[hybrid DFT (HSE06)] Y2O3 [Ia-3], Pt migration by the interstitial mechanism, bixbyite, charge +2: E_mig for 3D diffusion = 1.47 eV
[DFT (r2SCAN)] cadmium(II) telluride, interstitial H diffusion, zinc-blende, q=+1 (remark: this method missed its lab check): barrier to long-range migration in 3D = 0.55 eV
[hybrid DFT (HSE06)] magnesium monoxide, interstitial Cl diffusion, rock-salt, q=-1 (remark: this method missed its lab check): barrier to long-range migration in 3D = 0.94 eV
[hybrid DFT (HSE06)] hafnium(IV) oxide, vacancy-assisted diffusion of substitutional Zr on Hf sites, monoclinic, q=-4 (remark: this method missed its lab check): activation energy for migration along [0 0 1] = 3.23 eV
[RPA+ on r2SCAN's orbitals] indium gallium zinc oxide, interstitial Fe diffusion, ordered crystalline, q=+2, unpaired electrons: 4 (remark: this method missed its lab check): activation energy for migration along [0 1 0] = 0.38 eV
[DFT (r2SCAN)] zinc monoxide [P6_3mc], vacancy-assisted diffusion of substitutional C on O sites, wurtzite, q=0: E_mig for 3D diffusion = 1.81 eV, maximum saddle-point energy of jumps in which the solute moves = 0.91 eV
[hybrid DFT (HSE06)] TiO2, Y migration by the vacancy mechanism, rutile, on Ti's site, paired with a vacancy of Ti, charge -5 (remark: The guest and the vacancy have formal charges of one sign, so they may repel, and be kept together only by the definition; this method missed its lab check): activation energy for migration along [0 0 1] = 2.05 eV
[DFT (r2SCAN)] WS2 [P63/mmc], N migration by the vacancy mechanism, bulk 2H, on S's site, paired with a vacancy of S, charge -1: migration barrier within the (0 0 1) plane = 3.24 eV, maximum saddle-point energy of jumps in which the solute moves = 3.24 eV
[RPA+ on HSE06's orbitals] carborundum, vacancy-assisted diffusion of substitutional P on Si sites, 4H, q=+1 (remark: The program warned of excitonic_instability at the lowest form or on the highest hop, so an electronic state may not be the lowest; At the highest saddle the closed shell isn't the lowest electronic state; If the spin changes on the way, to 2 unpaired electrons, the barrier in r2SCAN could be as low as 5.53 eV; If the spin changes on the way, to 2 unpaired electrons, the barrier in HSE06 could be as low as 6.24 eV; The program warned of gap_may_close; this method missed its lab check): migration energy within the (0 0 1) plane = 6.52 eV
[CCSD(T) embedded in RPA+] BAs, Si migration by the interstitial mechanism, zinc-blende, charge 0 (remark: The region's orbitals weren't clearly set apart from the rest in both structures, so the two regions may not be alike; this method missed its lab check): barrier to long-range migration in 3D = 1.94 eV
[RPA+ on HSE06's orbitals] elemental silicon, interstitial Mg diffusion, diamond-cubic, q=+2: barrier to long-range migration in 3D = 1.06 eV
[HSE06 on a learned potential's paths] Gd3NbO7 [C2221], Gd migration by the vacancy mechanism, charge: 3, path: the easiest: migration energy = 2.24 eV
[hybrid DFT (HSE06)] CaF2 [Fm-3m], As migration by the interstitial mechanism, fluorite-type, charge +3 (remark: 3 of the search's elastic bands or relaxations gave no result, which could hide a lower path; r2SCAN's barrier changed by -0.37 eV from the smaller supercell to the larger, so it may not be converged in the cell's size; The lowest form's or the saddle's largest moves, in the smaller cell and then in HSE06, add up to over 0.8 Å, so HSE06's value is less sure): E_mig for 3D diffusion = 2.40 eV
[hybrid DFT (HSE06)] In2O3 [Ia-3], Ru migration by the interstitial mechanism, bixbyite, charge +2 (remark: At the highest saddle the closed shell isn't the lowest electronic state; If the spin changes on the way, to 2 unpaired electrons, the barrier in r2SCAN could be as low as 2.16 eV): E_mig for 3D diffusion = 2.89 eV
[hybrid DFT (HSE06)] ZnS, H migration by the interstitial mechanism, zinc-blende, charge -1 (remark: this method missed its lab check): barrier to long-range migration in 3D = 1.09 eV
[hybrid DFT (HSE06)] tin(IV) oxide, interstitial Li diffusion, rutile, q=+1 (remark: this method missed its lab check): activation energy for migration along [0 0 1] = 0.15 eV